Simulation summary

crystal  space group  measured  method  result
beryllium silicate  #148  linear thermal expansion coefficient 6.4 10⁻⁶/K (phenacite), Grüneisen parameter 1.02 (phenacite, high-temperature limit, thermal expansion), linear thermal expansion coefficient 2.99 10⁻⁶/K (phenacite, in the basal plane, 313 K)  a learned potential, quasi-harmonic to first order, on a structure that the potential relaxed and DFT didn't  orientationally averaged coefficient of linear thermal expansion α at 300 K from a machine-learned interatomic potential 2.8 ppm/K; average coefficient of linear thermal expansion between 300 and 1000 K from a machine-learned interatomic potential 5.3 ppm/K; Grüneisen parameter γ at 300 K (MLIP) 0.62; α<sub>V</sub> K<sub>T</sub> (300 K, ML potential) 1.58 MPa/K; lattice thermal expansion coefficient (1/a)(da/dT) at 300 K with an ML potential 2.5 ppm/K; α<sub>b</sub> (300 K, MLIP) 2.5 ppm/K
Na<sub>6</sub>MgCl<sub>8</sub>  #225  -  a learned potential, quasi-harmonic to first order, on a structure that the potential relaxed and DFT didn't  orientationally averaged coefficient of linear thermal expansion α at 300 K from a machine-learned interatomic potential 33.6 ppm/K; Grüneisen parameter γ at 300 K (MLIP) 1.40; α<sub>V</sub> K<sub>T</sub> (300 K, ML potential) 2.39 MPa/K; lattice thermal expansion coefficient (1/a)(da/dT) at 300 K with an ML potential 33.6 ppm/K; α<sub>b</sub> (300 K, MLIP) 33.6 ppm/K; linear thermal expansion coefficient α<sub>c</sub> at 300 K calculated with a machine learning interatomic potential 33.6 ppm/K
Mo2BP3O12  P63/m  -  a learned potential, quasi-harmonic to first order, on a structure that the potential relaxed and DFT didn't  orientationally averaged coefficient of linear thermal expansion α at 300 K from a machine-learned interatomic potential 5.7 ppm/K; average coefficient of linear thermal expansion between 300 and 1000 K from a machine-learned interatomic potential 7.2 ppm/K; Grüneisen parameter γ at 300 K (MLIP) 0.46; α<sub>V</sub> K<sub>T</sub> (300 K, ML potential) 0.98 MPa/K; lattice thermal expansion coefficient (1/a)(da/dT) at 300 K with an ML potential 6.8 ppm/K; α<sub>b</sub> (300 K, MLIP) 6.8 ppm/K
Mg<sub>3</sub>TiNi<sub>8</sub>Ga<sub>3</sub>Ge  #221  -  a learned potential, quasi-harmonic to first order, on a structure that the potential relaxed and DFT didn't  orientationally averaged coefficient of linear thermal expansion α at 300 K from a machine-learned interatomic potential 15.7 ppm/K; average coefficient of linear thermal expansion between 300 and 1000 K from a machine-learned interatomic potential 16.5 ppm/K; Grüneisen parameter γ at 300 K (MLIP) 2.11; α<sub>V</sub> K<sub>T</sub> (300 K, ML potential) 6.41 MPa/K; lattice thermal expansion coefficient (1/a)(da/dT) at 300 K with an ML potential 15.7 ppm/K; α<sub>b</sub> (300 K, MLIP) 15.7 ppm/K